compound, case, functional, remark, core-level Si 2p3/2 binding-energy shift (relative to Si bonded to 3 O and C in gaseous SiPh(OMe)3) [eV]
α-cristobalite SiO2(101) with 4.9 single silanols per nm², "Si atom (in C8H11O2Si; bonded to 2 O and C, and to O of the surface) of the adsorbed product of the step O-H* + SiPh(OMe)3 → O-SiPh(OMe)2* + MeOH, coverage 0.61 per nm²", HSE06 ΔSCF on r2SCAN+rVV10 geometries, not checked against measurements; the product may have lower forms, 0.76